Computed values

According to r²SCAN, a pair made of a lithium-on-aluminum substitution and a silicon-on-aluminum substitution in wurtzite AlN [P6₃mc] (charge-state-specific ground-state geometry) (remark: not checked against measurements) has a defect relaxation volume for q = 0 of -0.7 Å³, a strain derivative of the formation energy in charge state 0 under tensile biaxial strain in the (001) plane of -48 meV/%, a dE_f/dε for uniaxial stress ∥ [100] (ε > 0 in tension, q = 0, min. over orientations) of -28 meV/% and a maximum ∂E_form/∂ε over orientations, uniaxial tension along [100] with lateral relaxation, charge state 0 of -11 meV/%. According to HSE06, Ca on La's site next to F on O's site in rhombohedral LaAlO3 [R-3c] (in its lowest form at each charge) (remark: rough, as the host's stress is far from linear; depends on the cell's size; not checked against measurements) has a defect relaxation volume for q = 0 of -1.5 Å³, a strain derivative of the formation energy in charge state 0 under tensile biaxial strain in the (001) plane of 225 meV/%, a dE_f/dε for uniaxial stress ∥ [100] (ε > 0 in tension, q = 0, min. over orientations) of 47 meV/% and a maximum ∂E_form/∂ε over orientations, uniaxial tension along [100] with lateral relaxation, charge state 0 of 54 meV/%. According to DD-r²SCAN, a pair made of a lanthanum-on-zirconium substitution and an yttrium-on-zirconium substitution in ordered Hf₀.₅Zr₀.₅O₂ [Pc] (ordered alloy, lowest-energy configuration for each charge state) (remark: the pair may not be bound; not checked against measurements) has a V_rel (q = -2, E_F = VBM) of 21.4 Å³, a relaxation volume in charge state -2 with the Fermi level at the conduction band minimum of 17.1 Å³, a ∂E^f/∂ε_biax, (001) plane, tensile ε > 0, q = -2, E_F = VBM of -376 meV/% and a slope of defect formation energy vs. tensile strain, uniaxial stress along [100], charge -2, Fermi level at the valence band edge of -51 meV/%. At the GGA-PBEsol level, a hafnium interstitial defect in cassiterite (SnO₂) (lowest-energy structure on the migration pathway) (remark: not checked against measurements) shows a V_rel (q = +4, E_F = VBM) of 16.5 Å³ and a relaxation volume in charge state +4 with the Fermi level at the conduction band minimum of 50.9 Å³. At the HSE06 level, an iron interstitial defect in monoclinic HfO₂ [P2₁/c] (charge-state-specific ground-state geometry) (remark: not checked against measurements) shows a V_rel (q = +1, E_F = VBM) of 6.6 Å³ and a relaxation volume in charge state +1 with the Fermi level at the conduction band minimum of 6.7 Å³. According to HSE06, a pair made of an oxygen-on-arsenic substitution and a missing aluminum atom in cubic AlAs (charge-state-specific ground-state geometry) (remark: not checked against measurements) has a V_rel (q = -1, E_F = VBM) of -32.8 Å³, a relaxation volume in charge state -1 with the Fermi level at the conduction band minimum of -29.4 Å³, a lower bound over defect orientations of the formation energy change per unit tensile biaxial strain in the (001) plane, charge -1, Fermi level at VBM of 131 meV/%, a maximum dE_f/dε over defect orientations for biaxial tensile strain in the (001) plane, q = -1, E_F at the VBM of 178 meV/%, a minimum ∂E_form/∂ε over orientations, uniaxial tension along [110] with lateral relaxation, charge state -1, Fermi level at E_v of 34 meV/% and a strain coefficient of the formation energy (tension positive) for uniaxial loading along [110] with free lateral relaxation, most positive over orientations, charge -1, Fermi level at E_V of 140 meV/%. According to HSE06, a pair made of substitutional tin and substitutional tellurium in Si-I (charge-state-specific ground-state geometry) has a V_rel (q = +2, E_F = VBM) of 24.7 Å³, a relaxation volume in charge state +2 with the Fermi level at the conduction band minimum of 19.0 Å³, a ∂E^f/∂ε_biax, (001) plane, tensile ε > 0, q = +2, E_F = VBM of -190 meV/%, a minimum ∂E_form/∂ε over orientations, uniaxial tension along [110] with lateral relaxation, charge state +2, Fermi level at E_v of -94 meV/% and a strain coefficient of the formation energy (tension positive) for uniaxial loading along [110] with free lateral relaxation, most positive over orientations, charge +2, Fermi level at E_V of -84 meV/%. According to HSE06, Ge on Si's site next to N on O's site in α-quartz SiO2 [P3221] (in its lowest form at each charge) (remark: not checked against measurements) has a V_rel (q = -1, E_F = VBM) of 6.8 Å³, a relaxation volume in charge state -1 with the Fermi level at the conduction band minimum of -10.0 Å³, a ∂E^f/∂ε_biax, (001) plane, tensile ε > 0, q = -1, E_F = VBM of -28 meV/%, a minimum ∂E_form/∂ε over orientations, uniaxial tension along [100] with lateral relaxation, charge state -1, Fermi level at E_v of -21 meV/% and a strain coefficient of the formation energy (tension positive) for uniaxial loading along [100] with free lateral relaxation, most positive over orientations, charge -1, Fermi level at E_V of -8 meV/%. At the HSE06 level, a pair made of a beryllium-on-indium substitution and an oxygen-on-phosphorus substitution in ZB InP (charge-state-specific ground-state geometry) shows a V_rel (q = +2, E_F = VBM) of 16.6 Å³, a relaxation volume in charge state +2 with the Fermi level at the conduction band minimum of 45.0 Å³, a lower bound over defect orientations of the formation energy change per unit tensile biaxial strain in the (001) plane, charge +2, Fermi level at VBM of -94 meV/%, a maximum dE_f/dε over defect orientations for biaxial tensile strain in the (001) plane, q = +2, E_F at the VBM of -12 meV/%, a minimum ∂E_form/∂ε over orientations, uniaxial tension along [110] with lateral relaxation, charge state +2, Fermi level at E_v of -60 meV/% and a strain coefficient of the formation energy (tension positive) for uniaxial loading along [110] with free lateral relaxation, most positive over orientations, charge +2, Fermi level at E_V of 10 meV/%. According to HSE06, a zinc-on-gallium substitution in CuAu-I ordered In₀.₅Ga₀.₅As (ordered alloy, lowest-energy configuration for each charge state) (remark: not checked against measurements) has a V_rel (q = -1, E_F = VBM) of -0.6 Å³, a relaxation volume in charge state -1 with the Fermi level at the conduction band minimum of -17.2 Å³, a ∂E^f/∂ε_biax, (001) plane, tensile ε > 0, q = -1, E_F = VBM of 29 meV/% and a dE_f/dε under uniaxial stress ∥ [100] (tetragonal setting, tensile ε > 0, charge state -1, E_F = E_VBM) of 14 meV/%. At the HSE06 level, a pair made of a magnesium-on-gallium substitution and a nitrogen-on-arsenic substitution in zinc blende GaAs (charge-state-specific ground-state geometry) shows a V_rel (q = -1, E_F = VBM) of -24.4 Å³, a relaxation volume in charge state -1 with the Fermi level at the conduction band minimum of -43.3 Å³, a ∂E^f/∂ε_biax, (001) plane, tensile ε > 0, q = -1, E_F = VBM of 126 meV/%, a minimum ∂E_form/∂ε over orientations, uniaxial tension along [110] with lateral relaxation, charge state -1, Fermi level at E_v of 52 meV/% and a strain coefficient of the formation energy (tension positive) for uniaxial loading along [110] with free lateral relaxation, most positive over orientations, charge -1, Fermi level at E_V of 72 meV/%. At the HSE06 level, a chromium interstitial defect in wurtzite BeO [P6₃mc] (lowest-energy structure on the migration pathway) (remark: not checked against measurements) shows a defect relaxation volume for q = 0 of 21.1 Å³. At the DD-r²SCAN level, Be on Ga's site next to Zr on Ga's site in beta-Ga2O3 [C2/m] (in its lowest form at each charge) (remark: not checked against measurements) shows a defect relaxation volume for q = 0 of -0.3 Å³, a strain derivative of the formation energy in charge state 0 under tensile biaxial strain in the (001) plane of -17 meV/% and a slope of defect formation energy vs. axial tensile strain, uniaxial stress in the [100] direction, q = 0 of -8 meV/%. According to r²SCAN, a carbon interstitial defect in V₂N [P3̄1m] (ground-state configuration, 6 V and 1 N around C, matrix N forced out of lattice positions) (remark: rough, from a coarse k-mesh) has an Ω_rel of 4.8 Å³. According to r²SCAN, a pair made of a carbon-on-oxygen substitution and a germanium-on-aluminum substitution in sapphire (Al₂O₃) (charge-state-specific ground-state geometry) (remark: not checked against measurements) has a V_rel (q = +1, E_F = VBM) of 6.9 Å³ and a relaxation volume in charge state +1 with the Fermi level at the conduction band minimum of 14.9 Å³. According to r²SCAN, a pair made of a vanadium-on-silicon substitution and a fluorine interstitial defect in 4H-SiC [P6₃mc] (charge-state-specific ground-state geometry) (remark: not checked against measurements) has a defect relaxation volume for q = 0 of 10.7 Å³, a strain derivative of the formation energy in charge state 0 under tensile biaxial strain in the (001) plane of -289 meV/%, a dE_f/dε for uniaxial stress ∥ [100] (ε > 0 in tension, q = 0, min. over orientations) of -120 meV/% and a maximum ∂E_form/∂ε over orientations, uniaxial tension along [100] with lateral relaxation, charge state 0 of -106 meV/%.